Calculated properties

crystal & space group & case & theory & remark & result \\
\hline
a-SiO$_{2}$ (4.1 OH/nm²) & - & surface O atom (bonded to Si, and to Hf of the adsorbate; 0.7 Å below the adsorbate-free surface's top heavy atom) beside reacted Hf(OiPr)4 (split into C9H21HfO3 (on O) and C3H7O (on Si)), adsorbed at a surface density of 0.34 × 10¹⁴ per cm² & HSE06 ΔSCF on r²SCAN+rVV10 geometries & its lab check passed, but had no case like this; one small patch, and a learned potential made the glass; the surface is metastable, as it has a lower form; other products may be lower & core-level O 1s binding energy (from the vacuum level of the adsorbate-free surface, calibrated to one measured line) 536.11 eV; core-level O 1s binding-energy shift (relative to the substrate's own line) -2.06 eV \\
amorphous oxide of In and Ga in the atomic ratio 2:1 & - & O atom (bonded to 3 In and 1 Ga; 2.44 Å from the defect) at an O vacancy holding two H (charge 0; as two H on metals; the missing O was bonded to 1 In and 2 Ga; nearest metals Ga at 2.0 Å, Ga at 2.1 Å, In at 2.4 Å, In at 2.9 Å and Ga at 3.6 Å) & r2SCAN & such values missed their lab check; a learned potential made the glass; the sign means little, as η is near 1 & quadrupole coupling C_Q of ¹⁷O 3.38 MHz; field-gradient asymmetry η 0.92 \\
SiH$_{2}$Cl$_{2}$ on fluorinated bixbyite In$_{2}$O$_{3}$(111) (10.1 F/nm²) & - & undissociated, 0.56 molecules/nm² & HSE06-D3//r²SCAN+rVV10 & not checked against measurements; one of several forms of this termination; at best metastable, as a reacted form is lower in r2SCAN+rVV10 & adsorption energy (negative if bound) -0.77 eV \\
gallium arsenide GaAs & F$\bar{4}$3m & periodically ordered alloy containing 1 Te_As per 8 As lattice sites, Ga$_{8}$As$_{7}$Te (F$\bar{4}$3m), uncharged cell, stretched in the [111] direction with all other strains free to relax & HSE06 on r²SCAN geometries & on a coarse k-mesh that may miss the band edges & band gap (from the highest filled to the lowest empty level, so zero if the guest adds carriers, at r2SCAN's highest stress) 0.00 eV \\
reaction ScCp3* → ScCp2* + (Cp)* on Al/Sc-terminated Al3Sc(111) precovered with 3.4 C2H5 per nm² & - & periodic surface cell of 2.03 square nanometres & harmonic transition-state theory on RPBE//rev-vdW-DF2 & the layer rearranges into a higher form than its reference, and a lower one may exist; only an estimate, as no saddle converged; may be too fast, as any rise to the separated fragments isn't counted; the reactant is unbound in this method, so this means little & log10 of the forward rate constant in s⁻¹ (200 °C) 8.1; log10 of the forward rate constant in s⁻¹ (300 °C) 8.7; log10 of the forward rate constant in s⁻¹ (400 °C) 9.2 \\
amine-functionalized monoclinic HfO$_{2}$(001) (3.8 bridging NH$_{2}$ per nm², 3.8 bridging OH per nm²) & - & band of the bend of OH bonded to two Hf (the higher in wavenumber of 2 such; one mode per cell) at the reacting site before the step N-H* + SiMe3(NMe2) → N-SiMe3* + HNMe2, slab model with a cell area of 1.1 nm² & rev-vdW-DF2 & not checked against measurements & infrared intensity (per cell, field normal to the surface) 0.2 km/mol \\
Si0.5Ge0.5(100)-(2×1), with one H on each dimer atom, then modified (added O: 6.5 per nm²) & - & recoil ejection of SiO from the surface, kick along the outward normal to the group SiO as a whole with ligands that it shared with its neighbours, which has 1 Si-Ge, 2 Si-O and 1 O-Si bonds to the surface and whose Si lies 2.45 Å below the highest atom, 1.22 nm² cell at 0 K, one trajectory after a recoil of 17.73 eV & r²SCAN molecular dynamics & - & rise of the SiO (at 80.94 fs) 3.52 Å; rise of the SiO (at 103.4 fs) 4.02 Å; rise of the SiO (at 125.9 fs) 4.51 Å \\
bilayer of BiTeCl (Cl-Bi-Te from the bottom) on BiTeCl (Te-Bi-Cl from the bottom) sliding from AbC AcB to AbC BaC stacking & - & stacking sequence read from the bottom up, capital letters denote anions & optB86b-vdW & not checked against measurements; sensitive to the choice of valence shells & interlayer binding energy 15.46 meV/Å²; sliding barrier 25.04 meV per unit cell; sliding barrier per area 1.612 meV/Å²; peak interlayer shear stress 338 MPa \\